* 4H-SiC, Si vacancy complexed with Si-site As, Si h site and Si k site, spin polarization 2 μB at q=+1, 3 μB at q=0, metastable atomic arrangement at q=+1: r2SCAN meta-GGA (remark: the same atoms are lower as another defect; may be a broken-symmetry spin state; the spin is unsure; this method missed its lab check) ε(1+/0) − E_v 0.38 eV, donor ionization energy (1+/0) 2.23 eV
* rutile GeO2 (P42/mnm), Hg on Ge's site, net spin 2 μB at charge 0 and 1 μB at charge -1: r2SCAN meta-GGA (remark: this method missed its lab check) acceptor ionization energy (0/1-) 1.03 eV, E_c − ε(0/1-) 1.48 eV
* Ni_ads on free-standing monolayer penta-PdS₂: dielectric-dependent range-separated hybrid r2SCAN (remark: such values missed their lab check) ε(1+/0) − E_v -0.02 eV, donor ionization energy (1+/0) 2.77 eV, (+1/0) charge transition level relative to the vacuum level -6.55 eV, acceptor ionization energy (0/1-) 2.18 eV, E_c − ε(0/1-) 0.58 eV, (0/-1) charge transition level relative to the vacuum level -4.35 eV
* monoclinic ZrO₂ (P2₁/c), Zr-site Re: DD-RSH-CAM (remark: spin-orbit coupling matters here, and is left out; less sure for a partly filled d or f shell) ε(1-/3-) − E_v 5.70 eV, E_c − ε(1-/3-) 0.63 eV
* ZrHfO₄ (P2₁), Zr-site Pt, atomically ordered alloy: r2SCAN with HSE06 band edges (remark: spin-orbit coupling matters here, and is left out; less sure for a partly filled d or f shell; the carriers may be the host's own; a charge may not be stable; the host's gap may be too narrow) ε(3+/1+) − E_v 0.66 eV, E_c − ε(3+/1+) 5.05 eV
* ZnMgSe₂ (P4̄m2), Se-site Sn, atomically ordered alloy: HSE06 hybrid DFT (remark: a charge may not be stable; the host's gap may be too narrow) ε(3+/2+) − E_v 0.93 eV, E_c − ε(3+/2+) 2.01 eV, ε(2+/1+) − E_v 1.00 eV, E_c − ε(2+/1+) 1.95 eV
* GaAl3P4 (P-43m), interstitial Na, an ordered alloy: HSE06 + a hydrogenic model with r2SCAN's band mass (remark: a lower state may be missing; this method missed its lab check) ε(1+/0) − E_v 2.16 eV, donor ionization energy (1+/0) 0.15 eV
* zircon-type ZrSiO₄, Si-site Ir: DD-RSH-CAM (remark: spin-orbit coupling matters here, and is left out; less sure for a partly filled d or f shell; an unsure finite-size correction) ε(4-/5-) − E_v 6.91 eV, E_c − ε(4-/5-) 1.08 eV
* α-Al₂O₃, Al-site Zn complexed with Al-site Zn, energetically preferred configuration in each charge state: HSE06 hybrid DFT (remark: the spin is unsure; its two charges lie on unlike sites or axes; not checked against measurements) ε(1+/0) − E_v 0.56 eV, pressure derivative of the (+1/0) level position above the valence-band maximum 8 meV/GPa, pressure coefficient of E_C − ε(+1/0) 44 meV/GPa
* BN (F-43m), interstitial Au: G₀W₀@r2SCAN + r2SCAN relaxation energies (remark: a lower state may be missing; not converged with the cell's size; spin-orbit coupling matters here, and is left out; less sure for a partly filled d or f shell; an unsure finite-size correction; the host's gap may be too narrow; the guest may have taken a host atom's site; not checked against measurements) ε(2+/1+) − E_v 1.28 eV
* monoclinic HfO₂, Hf-site Sn complexed with Hf-site Nb, energetically preferred configuration in each charge state: HSE06 hybrid DFT (remark: its two charges lie on unlike sites or axes; not checked against measurements) ε(0/2-) − E_v 4.48 eV, pressure derivative of the (0/-2) level position above the valence-band maximum 44 meV/GPa, pressure coefficient of E_C − ε(0/-2) -43 meV/GPa
* ferroelectric LiTaO3 (R3c), Co on Ta's site: r2SCAN with HSE06 band edges (remark: less sure for a partly filled d or f shell; a charge may not be stable; the host's gap is unsure; this method missed its lab check) ε(1+/0) − E_v 1.42 eV, donor ionization energy (1+/0) 4.02 eV, acceptor ionization energy (0/1-) 1.61 eV, E_c − ε(0/1-) 3.83 eV
* wurtzite ZnO (P63mc), In on Zn's site next to a vacancy of Zn, net spin 1 μB at charge 0 and 0 μB at charge -1: r2SCAN meta-GGA (remark: this method missed its lab check) acceptor ionization energy (0/1-) 0.27 eV, E_c − ε(0/1-) 0.99 eV
* cubic SrTiO3 (Pm-3m), Ce on Sr's site: r2SCAN with HSE06 band edges (remark: less sure for a partly filled d or f shell; the host's gap is unsure; not checked against measurements) ε(2+/1+) − E_v 1.93 eV, E_c − ε(2+/1+) 1.40 eV
* α-quartz SiO2 (P3221), Al on Si's site next to B on Si's site, in its lowest form at each charge: HSE06 hybrid DFT (remark: the pair may not be bound; not checked against measurements) ε(1-/2-) − E_v 3.62 eV
* diamond cubic Si (Fd-3m), Te on Si's site next to interstitial C, net spin 1 μB at charge +1 and 0 μB at charge 0: HISS (remark: this method missed its lab check) ε(1+/0) − E_v 0.86 eV, donor ionization energy (1+/0) 0.56 eV